L12 Ni$_{3}$Ge, Si substitutional on Ni (SiNi), 1 of 24 replaced | r2SCAN+rVV10+SOC | average DOS within approximately ±0.4 eV of the Fermi level 0.559 states/eV per atom
Zr2PdAu [P4/mmm], Hg substituting for Au, 1 in 8 | r2SCAN+SOC | energy of substitution 0.60 eV
InAlScYN$_{4}$ [P2/m], neutral Y antisite on the Sc site (YSc), 32-atom simulation cell, with respect to the elemental phases | vdW-DF3-opt2 | defect formation enthalpy ΔH$_{f}$ 0.84 eV
TiWHf$_{2}$O$_{8}$ [Imm2] | hybrid DFT (HSE06) | average DOS within approximately ±0.4 eV of the Fermi level 0.070 states/eV per atom | spin polarisation near the Fermi level 99.50 % | largest local magnetic moment (spin contribution) 0.746 Bohr magnetons
ordered Ta$_{0.375}$Nb$_{0.625}$ [P4/mmm], neutral Nb vacancy (VNb) (site 2 of 3), in the niobium-rich limit, using a cell of 32 atoms | DFT (r2SCAN) | defect formation enthalpy ΔH$_{f}$ 3.08 eV
In$_{2}$AgSbTe$_{2}$(110) [Cmc2$_{1}$], 13.7 Å thin film | DFT (LDA) (remark: doubtful: it includes the strain energy of another functional's geometry) | surface energy σ 0.33 J/m²
AuCaSr$_{2}$ [Pnma] | DFT-PBEsol | enthalpy of formation -0.43 eV/atom
Cu$_{2}$PtFe(110) [P4mm], 5.7 Å thin film | DFT (LDA) (remark: doubtful: it includes the strain energy of another functional's geometry) | surface energy σ 2.59 J/m²
SrLa2AlO [P2/m], B substituting for O, 1 in 6 | DFT-PBEsol | energy of substitution 7.43 eV
Zn$_{6}$S$_{5}$Te [C2] | DFT-PBEsol | m$_{h}$* (harmonic average over directions) 0.338 m_e | G$_{VRH}$ 32.30 GPa | Hill-averaged Young's modulus 84.34 GPa | Poisson's ratio ν$_{H}$ in the Hill approximation 0.305 | isotropic aggregate V$_{P}$ 5.011 km s⁻¹
CaScCu2Ga2 [P-3m1], (11-20) surface, 8.6 Å film | DFT (r2SCAN) | average DOS within approximately ±0.2 eV of the Fermi level 0.689 states/eV per atom
NbMo2Pt [Ama2], (110) surface, 10.2 Å film | hybrid DFT (HSE06) | WF 4.33 eV
K3InBr4 [I4/mmm] | r2SCAN-L | m$_{e}$* 0.44 m_e
Al$_{2}$CoTi$_{2}$ [I4mm], neutral Al vacancy (VAl) (12-fold site), 25-atom host supercell | hybrid DFT (HSE06) | average DOS within approximately ±0.4 eV of the Fermi level 0.555 states/eV per atom
Ni$_{7}$Ge$_{4}$ [P$\bar{6}$m2], neutral Ni antisite on the Ge site (NiGe) (10-fold site), 33-atom host supercell | DFT-PBEsol | average DOS within approximately ±0.4 eV of the Fermi level 0.619 states/eV per atom
ordered W$_{0.5}$Mo$_{0.5}$Se$_{2}$ [R3m], neutral Mo vacancy (VMo), 24-atom simulation cell, with respect to the elemental phases | optB86b-vdW (remark: doubtful: it includes the strain energy of another functional's geometry) | defect formation enthalpy ΔH$_{f}$ 5.09 eV